Simulation summary

## CoNiSi₂Zr (I4̄m2, #119), uniaxial [001] strain of -2%
PET-OMat-S (machine-learned potential) results
lowest zone-centre optic mode frequency (negative when imaginary): 158.6 cm-1

## CoCrSiTi (F4̄3m, #216)
SevenNet-0 (machine-learned potential) results
lowest zone-centre optic mode frequency (negative when imaginary): 128.7 cm-1

## BrNTi (R3̄m, #166), uniaxial [112̄0] strain of -1%
HSE06+D3(BJ) results
lowest zone-centre optic mode frequency (negative when imaginary): 88.42 cm-1

## Cu₂Se₂SiTe₂Zn (Fmm2, #42), uniaxial [001] strain of -2%
PET-OMAD-S (machine-learned potential) results
lowest zone-centre optic mode frequency (negative when imaginary): 51.14 cm-1

## BaCaO₆Se₂ (R3̄, #148)
PBEsol results
lowest zone-centre optic mode frequency (negative when imaginary): 72.88 cm-1
average electronic part of the relative permittivity: 3.388
directionally averaged long-wavelength refractive index: 1.841
birefringence (ne − no): -0.155

## As₃Ga₂In₂P (P3m1, #156), under an applied pressure of 2 GPa
PET-MAD-S 1.6 (machine-learned potential) results
lowest zone-centre optic mode frequency (negative when imaginary): 39.19 cm-1

## C₄NbV₃ (Pmm2, #25)
HSE06 results
lowest zone-centre optic mode frequency (negative when imaginary): 130.1 cm-1

## ilmenite NiTiO3 (R-3), -0.5% uniaxial strain along [0001]
HSE06 results
remark: not the ground state
lowest zone-centre optic mode frequency (negative when imaginary): 192.4 cm-1

## CaSSrTe (R3m, #160)
r2SCAN results
lowest zone-centre optic mode frequency (negative when imaginary): 104.9 cm-1
average electronic part of the relative permittivity: 5.151
directionally averaged long-wavelength refractive index: 2.269
birefringence (ne − no): -0.023

## HfSeTe (C2/m, #12)
rVV10 results
lowest zone-centre optic mode frequency (negative when imaginary): 52.33 cm-1

## δ′-Ti2N (I41/amd), -3% biaxial strain in the (100) plane, other dimensions held
PBEsol results
lowest zone-centre optic mode frequency (negative when imaginary): 233.1 cm-1

## Ga₂Ni₂Sn (P3̄m1, #164)
HSE03 results
lowest zone-centre optic mode frequency (negative when imaginary): 94.15 cm-1

## scheelite-type AsBiO₄
PBEsol results
lowest zone-centre optic mode frequency (negative when imaginary): 79.65 cm-1
average electronic part of the relative permittivity: 5.544
directionally averaged long-wavelength refractive index: 2.354
birefringence (ne − no): -0.032
measured: refractive index 2.2 (β, at 589 nm, only one index listed)

## AsBr₂SbSn₄ (P2/m, #10), using the Pb₄AsSbBr₂ cell parameters
PET-OMat-S (machine-learned potential) results
lowest zone-centre optic mode frequency (negative when imaginary): -39.59 cm-1

## Mo₄W₅ (I4/mmm, #139)
MACE-MPA-0 (machine-learned potential) results
lowest zone-centre optic mode frequency (negative when imaginary): 112.9 cm-1

## Na₂PSe₄Tl (I4̄2m, #121)
PBEsol results
lowest zone-centre optic mode frequency (negative when imaginary): 12.83 cm-1
average electronic part of the relative permittivity: 6.269
directionally averaged long-wavelength refractive index: 2.504
birefringence (ne − no): 0.241

## Hg₃SSe₂ (P3m1, #156), using the Cd₃SSe₂ cell parameters
PBEsol results
lowest zone-centre optic mode frequency (negative when imaginary): 15.19 cm-1

## ScVO4 (C2/m)
PBEsol results
lowest zone-centre optic mode frequency (negative when imaginary): -211.1 cm-1
average electronic part of the relative permittivity: 5.564
directionally averaged long-wavelength refractive index: 2.359

## Cs4AuHCl2 (P2/m), +1.5% uniaxial strain along [010]
PBEsol results
lowest zone-centre optic mode frequency (negative when imaginary): 23.53 cm-1

## InN₆Sc₂Y₃ (C2/m, #12)
r²SCAN+D3(BJ)-ATM results
lowest zone-centre optic mode frequency (negative when imaginary): 59.44 cm-1

## BaTaBiO6 (P312)
r2SCAN results
lowest zone-centre optic mode frequency (negative when imaginary): 62.40 cm-1
average electronic part of the relative permittivity: 4.175
directionally averaged long-wavelength refractive index: 2.043
birefringence (ne − no): -0.410

## Rh₅Ti (Cmmm, #65), uniaxial [001] strain of +1%
HSE06 results
lowest zone-centre optic mode frequency (negative when imaginary): 128.2 cm-1

## Ta2GaC MAX phase (P63/mmc)
MACE-MPA-0 (machine-learned potential) results
lowest zone-centre optic mode frequency (negative when imaginary): 59.72 cm-1

## Ga₂IrRu (P4/mmm, #123)
PET-MAD-S 1.6 (machine-learned potential) results
lowest zone-centre optic mode frequency (negative when imaginary): 101.4 cm-1

## Y2Co2RhSi (C2/m)
PET-OMat-S (machine-learned potential) results
lowest zone-centre optic mode frequency (negative when imaginary): 89.14 cm-1

## MoN₂W (P3m1, #156)
PET-MAD-S 1.6 (machine-learned potential) results
lowest zone-centre optic mode frequency (negative when imaginary): 82.99 cm-1

## WFe3Si2 (P4/mmm)
HSE06 results
lowest zone-centre optic mode frequency (negative when imaginary): 131.2 cm-1

## Cd₃STe₃Zn (R3m, #160), +3% biaxial (112̄0) strain at constant perpendicular cell length
Stillinger-Weber (force field) results
lowest zone-centre optic mode frequency (negative when imaginary): 39.04 cm-1

## AcNa₂S₄Y (P2/m, #10)
HSE06 results
lowest zone-centre optic mode frequency (negative when imaginary): 59.32 cm-1

## Al₂GaSb₃ (C222, #21)
PBEsol results
lowest zone-centre optic mode frequency (negative when imaginary): 54.91 cm-1
average lattice thermal conductivity at 300 K: 29.11 W/(m K)
mean phonon thermal conductivity κph at 300 K, excluding phonon-isotope scattering: 29.62 W/(m K)

## TiZn₄Zr (F4̄3m, #216)
PET-OMat-S (machine-learned potential) results
lowest zone-centre optic mode frequency (negative when imaginary): 99.44 cm-1

## Cr₂Mn (Cmcm, #63), (010) in-plane biaxial strain of +0.8%
CHGNet 0.3.0 (machine-learned potential) results
lowest zone-centre optic mode frequency (negative when imaginary): 39.99 cm-1